Compound  Case  Theory  Remark  Nuclear quadrupole coupling constant C_Q of ¹⁷O [MHz]
a-InGaZnO4 (low density, 4.75 g/cc)  O atom (bonded to 1 In, 1 Ga and 1 Zn; 2.58 Å from the defect) at an O vacancy holding one H (charge -1; as H on metal; the missing O was bonded to 1 In, 1 Ga and 1 Zn; nearest metals In at 1.7 Å, Zn at 1.8 Å, Ga at 2.3 Å, In at 3.7 Å and In at 4.2 Å)  LAK on r2SCAN geometries  such values missed their lab check; a learned potential made the glass; metals trap two of the electrons, and in HSE06 such forms are almost never as stable as charge +1  5.39